Calculated properties

NbSnTiS6 (Cm)
functional: PBE+D3(BJ)
calculated VBM–CBM gap: 0.00 eV

SbTiNbO6 (P-1)
functional: r²SCAN
calculated VBM–CBM gap: 2.57 eV

tetragonal PTO (P4mm), -2% biaxial strain in the (001) plane
functional: PBE+U
calculated VBM–CBM gap: 2.48 eV

tetragonal potassium hydrogen difluoride, +1.5% uniaxial strain along [100], other dimensions held
functional: HSE06@PBE
calculated VBM–CBM gap: 9.06 eV

Ti3Bi (P63/mmc)
functional: rev-vdW-DF2
calculated VBM–CBM gap: 0.00 eV
observed: Ti3Bi (phase not stated): band gap 0 eV (a metal, no gap)

MoSnS4 (P-6m2), -2.4% biaxial strain in the (0001) plane
functional: r2SCAN+rVV10
calculated VBM–CBM gap: 0.37 eV

chalcopyrite zinc silicon arsenide (I-42d), -3% biaxial strain in the (001) plane, other dimensions held
functional: PBE0@PBE
calculated VBM–CBM gap: 2.36 eV
observed: unstrained ZnSiAs2 (chalcopyrite, I-42d): band gap 1.7 eV (300 K, direct)

ZrS2 (Pca21), +1.5% uniaxial strain along [100], other dimensions held
functional: HSE06@PBE
calculated VBM–CBM gap: 1.86 eV
observed: unstrained ZrS2 (P-3m1): band gap 1.82 eV